{"compound": "ordered Zr0.5Ti1.5B", "space_group": "P1", "system": "P1 order with 46% unlike pairs", "method": "HISS", "density of states N(E) averaged over approximately E_F ± 0.4 eV [states/eV per atom]": 0.431}
{"compound": "CdSrH4F8", "space_group": "F222", "method": "LDA", "remark": "doubtful: it includes the strain energy of another functional's geometry", "E_f [eV atom⁻¹]": -2.49}
{"compound": "Ga2AgS3Cl", "space_group": "Cm", "method": "PBEsol", "elastic Debye temperature θ_D [K]": 233.1}
{"compound": "Ni3V", "space_group": "P6_3/mmc", "method": "PBEsol", "E_f [eV atom⁻¹]": -0.25}
{"compound": "SnGeO4", "space_group": "I-4", "method": "PBEsol", "E_f [eV atom⁻¹]": -1.49}
{"compound": "GaSn3N", "space_group": "Cmcm", "method": "PBEsol", "min. optical phonon freq. at Γ (imag. as negative) [1/cm]": -198.3}
{"compound": "CuK2", "space_group": "P6/mmm", "method": "AM05", "E_f [eV atom⁻¹]": 0.66}
{"compound": "ordered LiNbSe1.5S0.5", "space_group": "P3m1", "method": "PBEsol", "average volume per atom [Å^3/atom]": 17.1}